crystal  system  theory  remark  energy relative to AbbA BcB stacking [meV per unit cell]  interlayer distance between facing atomic planes [angstrom]  electrostatic potential jump from the vacuum below to the vacuum above [mV]
a parallel bilayer of H-WTe2 on GaS in AbbA AbA stacking  sites lettered from the bottom, anions in capitals, strained to a common lattice  r²SCAN+rVV10  not checked against measurements  61.11  4.038  -13.5